Within r²SCAN+U, CoPd2O4 (Imma, orthorhombic) is found to have a maximum local magnetic moment of 2.47 μ_B, a saturation magnetisation μ_0M_s of 0.00 T, an absolute DOS spin polarization at E_F of 0.0 % and an E(lowest non-FM order) − E(FM) of -9 meV per magnetic atom. When V3O7 (C2/c) is measured, the formation enthalpy is -2327.9 kJ/mol, or -2.4127 eV/atom (298 K). V3O7 (Cm) was studied in DFT-r2SCAN, where its formation enthalpy equals -2.5 eV/atom. Rb2BaSn6 (P-31m, trigonal) was studied in DFT-r2SCAN, where its cell volume per atom equals 38 A^3/atom. NaFeCrO5 (P2_1, monoclinic) was studied in r²SCAN+U, where its cell volume per atom equals 16 A^3/atom. LiTlZnSe2 (P3m1, trigonal) was studied in DFT-HSE06, where its theoretical energy gap equals 1.5 eV. In the lab, ZrBe2 (P6/mmm) shows a density of 4.429 g/cm³ (X-ray density). ZrBe2 (P6/mmm) was studied in DFT-r2SCAN, where its ρ equals 4.43 g/cc, its cohesive energy equals 4.62 eV/atom and its density of states at the Fermi level equals 0.559 per eV per atom. SmAl2Sn2 (P-3m1, trigonal) was studied in DFT-r2SCAN (remark: 4f moments left out), where its net magnetization equals 0.0 μB per atom. Ho2PtCu3Si4 (P-4m2, tetragonal) was studied in DFT-r2SCAN (remark: 4f moments left out), where its net magnetization equals 0.0 μB per atom. Within DFT-r2SCAN, Ca3Zn5Ge (C2/m, monoclinic) is found to have a cell volume per atom of 21 A^3/atom. Within DFT-r2SCAN, ordered Mg0.5Zn0.5Se (I-42d, tetragonal) is found to have an ion-clamped dielectric constant (r²SCAN) of 5.18. Li6Hg2S5 (Fmm2, orthorhombic) was studied in DFT-r2SCAN, where its formation enthalpy equals -1.1 eV/atom. Within r²SCAN+rVV10, rubidium triiodide (Pnma, orthorhombic) is found to have a ρ of 4.52 g/cc, a ΔE vs. competing phases of -19 meV/atom and a cohesive energy of 2.20 eV/atom.